DFT results

Q: What does r2SCAN-D4//ωB97X-D3(BJ) give for the abstraction reaction Br + Al(N(CH<sub>3</sub>)<sub>2</sub>)3 → Al(CH<sub>3</sub>NCH<sub>2</sub>)(N(CH<sub>3</sub>)<sub>2</sub>)2 + HBr (gas phase)?
A: The Δ<sub>r</sub>H(298 K) is -4.4 kJ/mol.

Task: estimate the r2SCAN-D4//ωB97X-D3(BJ) result for the gas-phase ligand exchange Pt(CH3)2(cod) + Al(N(CH3)2)3 → Pt(N(CH3)2)(CH3)(cod) + Al(N(CH3)2)2(CH3) (cod: 1,5-cyclooctadiene) (remark: not checked against measurements).
Answer: Δ<sub>r</sub>H(298 K) 73.5 kJ/mol

Q: What does r2SCAN-D4//ωB97X-D3(BJ) give for the insertion reaction RhH(CO)<sub>4</sub> + GeH<sub>2</sub> → Rh(GeH<sub>3</sub>)(CO)<sub>4</sub> in the gas phase (remark: the same calculation in ωB97M-V missed its lab check on transition metals' reaction enthalpies)?
A: The Δ<sub>r</sub>H(298 K) is -227.8 kJ/mol.

Task: estimate the PW6B95-D3(BJ)//ωB97X-D3(BJ) result for the gas-phase protolysis Ga(C2H5)2(CH3O) + CH3OH → Ga(C2H5)(CH3O)2 + C2H6.
Answer: Δ<sub>r</sub>H(298 K) -80.7 kJ/mol

Q: What does r2SCAN-D4//ωB97X-D3(BJ) give for the gas-phase protolysis Ni(EtCp)2 + HCl → Ni(EtCp)Cl + EtCpH (EtCpH: 1-ethylcyclopentadiene) (remark: the same calculation in ωB97M-V missed its lab check on transition metals' reaction enthalpies)?
A: The Δ<sub>r</sub>H(298 K) is 9.8 kJ/mol.

Q: What does PW6B95-D3(BJ)//ωB97X-D3(BJ) give for the gas-phase protolysis MoH3Cl2 + H2 → MoH4Cl + HCl (remark: the same calculation in ωB97M-V missed its lab check on transition metals' reaction enthalpies)?
A: The Δ<sub>r</sub>H(298 K) is 147.8 kJ/mol.

Q: What does ωB97M-V//ωB97X-D3(BJ) give for the gas-phase protolysis Pt(CH3)CpCl2 + HCl → PtCpCl3 + CH4 (remark: this method missed its lab check on transition metals' reaction enthalpies)?
A: The Δ<sub>r</sub>H(298 K) is -11.8 kJ/mol, the reaction Gibbs energy Δ<sub>r</sub>G at 100 °C and 1 bar is -15.4 kJ/mol, the reaction Gibbs energy Δ<sub>r</sub>G at 200 °C and 1 bar is -16.0 kJ/mol, the reaction Gibbs energy Δ<sub>r</sub>G at 300 °C and 1 bar is -16.5 kJ/mol and the reaction Gibbs energy Δ<sub>r</sub>G at 400 °C and 1 bar is -16.8 kJ/mol.

Q: What does PBE0-D3(BJ)//ωB97X-D3(BJ) give for the vapor-phase reaction of the amidinate Rh(Me-amd)(CO)<sub>2</sub> with PH<sub>3</sub> yielding RhH(Me-amd)(PH<sub>2</sub>)(CO)<sub>2</sub> (Me-amd: N,N'-dimethylacetamidinate) (remark: the same calculation in ωB97M-V missed its lab check on transition metals' reaction enthalpies)?
A: The Δ<sub>r</sub>H(298 K) is 7.9 kJ/mol.

Q: What does ωB97M-V//ωB97X-D3(BJ) give for the protolysis reaction ZrCl<sub>4</sub>(g) + CH<sub>3</sub>C(O)OH(g) → Zr(CH<sub>3</sub>C(O)O)Cl<sub>3</sub>(g) + HCl(g) (remark: this method missed its lab check on transition metals' reaction enthalpies)?
A: The Δ<sub>r</sub>H(298 K) is -16.7 kJ/mol, the reaction Gibbs energy Δ<sub>r</sub>G at 100 °C and 1 bar is -12.2 kJ/mol, the reaction Gibbs energy Δ<sub>r</sub>G at 200 °C and 1 bar is -10.6 kJ/mol, the reaction Gibbs energy Δ<sub>r</sub>G at 300 °C and 1 bar is -9.1 kJ/mol and the reaction Gibbs energy Δ<sub>r</sub>G at 400 °C and 1 bar is -7.6 kJ/mol.

Q: What does ωB97M-V//ωB97X-D3(BJ) give for the gas-phase ligand exchange Ir(hfac)(CO)2 + Al(CH3)3 → Ir(CH3)(CO)2 + Al(hfac)(CH3)2 (hfac: hexafluoroacetylacetonate) (remark: not checked against measurements)?
A: The Δ<sub>r</sub>H(298 K) is -16.5 kJ/mol, the reaction Gibbs energy Δ<sub>r</sub>G at 100 °C and 1 bar is -21.7 kJ/mol, the reaction Gibbs energy Δ<sub>r</sub>G at 200 °C and 1 bar is -23.7 kJ/mol, the reaction Gibbs energy Δ<sub>r</sub>G at 300 °C and 1 bar is -25.7 kJ/mol and the reaction Gibbs energy Δ<sub>r</sub>G at 400 °C and 1 bar is -27.9 kJ/mol.

Q: What does r2SCAN-D4//ωB97X-D3(BJ) give for the gas-phase protolysis InF3 + (CH3)2NNH2 → In(CH3N(CH3)NH)F2 + HF?
A: The Δ<sub>r</sub>H(298 K) is 3.1 kJ/mol.

Q: What does ωB97M-V//ωB97X-D3(BJ) give for the insertion reaction ScBr<sub>3</sub> + SiF<sub>2</sub> → Sc(SiBrF<sub>2</sub>)Br<sub>2</sub> in the gas phase (remark: this method missed its lab check on transition metals' reaction enthalpies; a species has a lower isomer; the bond is only partly broken in the product)?
A: The Δ<sub>r</sub>H(298 K) is -68.8 kJ/mol, the reaction Gibbs energy Δ<sub>r</sub>G at 100 °C and 1 bar is -9.8 kJ/mol, the reaction Gibbs energy Δ<sub>r</sub>G at 200 °C and 1 bar is 6.6 kJ/mol, the reaction Gibbs energy Δ<sub>r</sub>G at 300 °C and 1 bar is 22.9 kJ/mol and the reaction Gibbs energy Δ<sub>r</sub>G at 400 °C and 1 bar is 39.1 kJ/mol.

Q: What does r2SCAN-D4//ωB97X-D3(BJ) give for the gas-phase oxidative addition RhCl(CO)2 + HBr → RhHBrCl(CO)2 (remark: the same calculation in ωB97M-V missed its lab check on transition metals' reaction enthalpies)?
A: The Δ<sub>r</sub>H(298 K) is -53.8 kJ/mol.

Task: estimate the ωB97M-V//ωB97X-D3(BJ) result for the gas-phase protolysis W(OH)3Cl2 + H2O → W(OH)4Cl + HCl (remark: this method missed its lab check on transition metals' reaction enthalpies; strong spin-orbit coupling is left out).
Answer: Δ<sub>r</sub>H(298 K) 9.9 kJ/mol, reaction Gibbs energy Δ<sub>r</sub>G at 100 °C and 1 bar 13.2 kJ/mol, reaction Gibbs energy Δ<sub>r</sub>G at 200 °C and 1 bar 13.7 kJ/mol, reaction Gibbs energy Δ<sub>r</sub>G at 300 °C and 1 bar 14.2 kJ/mol and reaction Gibbs energy Δ<sub>r</sub>G at 400 °C and 1 bar 14.5 kJ/mol

Task: estimate the PBE0-D3(BJ)//ωB97X-D3(BJ) result for the gas-phase oxidative addition Co(CH2CHCH2)(CO)2 + HI → CoH(CH2CHCH2)I(CO)2 (remark: the same calculation in ωB97M-V missed its lab check on transition metals' reaction enthalpies; a species has a lower, rearranged form; the path may end in a higher isomer of the product).
Answer: Δ<sub>r</sub>H(298 K) -67.4 kJ/mol

Task: estimate the r2SCAN-D4//ωB97X-D3(BJ) result for the gas-phase reaction W(NH<sub>2</sub>)Br<sub>4</sub> + NH<sub>3</sub> → W(NH<sub>2</sub>)<sub>2</sub>Br<sub>3</sub> + HBr (remark: the same calculation in ωB97M-V missed its lab check on transition metals' reaction enthalpies; strong spin-orbit coupling is left out).
Answer: Δ<sub>r</sub>H(298 K) 19.3 kJ/mol